First-principles data

Calculations on a V_S⁰ center (next to 3 Ta) in hexagonal CrTaS4 [P-6m2] (24-atom simulation cell, with respect to the elemental phases) with rev-vdW-DF2 yield a formation enthalpy of 2.92 eV.
With DFT (PBEsol), we obtain for orthorhombic Si3CGe2(100) [Imm2] (slab thickness = 7.2 Å) a mean distance to the closest neighbouring atom of 2.028 Å, a slab thickness between the outermost nuclei of 6.118 Å and a minimum nearest-neighbour distance of 1.797 Å.
With vdW-DF-C09, we obtain for an isolated sheet of monoclinic Hf4ZrSe10 [C2/m] (N = 2 layers) an ionisation energy of 5.68 eV.
With DFT (PBEsol), we obtain for the (0001) facet of karelianite (V2O3) (slab thickness = 4.7 Å) a magnetic moment per atom of 0.78 μ_B/atom.
With WC, we obtain for monoclinic NiCdAl4 [C2/m] a density of states within about 0.4 eV of the Fermi energy of 0.330 states/eV per atom.
Calculations on rhombohedral Ba2PCl(11-20) [R-3m] (slab thickness = 6.8 Å) with DFT (PBEsol) yield an electron affinity χ of 2.40 eV.
With DFT-LDA, we obtain for W substituting for Ta in VTaC2 [R-3m] (1 in 7) a lattice constant a of 3.025 Å, a c-axis lattice parameter of 14.61 Å, an average distance from the dopant site to its 6 nearest neighbors of 2.155 Å and a per-atom volume change ΔV/V_0 of -0.546 %.
Calculations on orthorhombic InGa2As3(010) [Imm2] (slab thickness = 12.2 Å) with DFT (PBE) yield a calculated band gap of 0.66 eV.
With DFT-LDA, we obtain for a neutral Ga-on-In antisite in InGaPAs [P3m1] (36-atom cell, from the pure elements) (remark: doubtful: it includes the strain energy of another functional's geometry) a formation enthalpy of 0.02 eV.
With DFT (PBEsol), we obtain for trigonal Al3PAsSb [P3m1] (remark: doubtful) an orientationally averaged electronic relative permittivity ε_r,∞ of 10.16 and a static refractive index n(0) averaged over directions of 3.187.
With DFT (r2SCAN), we obtain for monoclinic Ge2Sb2Te5(010) [Cm] (slab thickness = 12.0 Å) a surface energy σ of 0.11 J/m^2.
Calculations on monoclinic SnSiO4 [P2_1] with rigid-ion Morse (force field) (remark: doubtful: it relaxed to a cell whose proportions differ from the given one's by over 8%) yield a Debye temperature derived from elastic moduli of 363.9 K.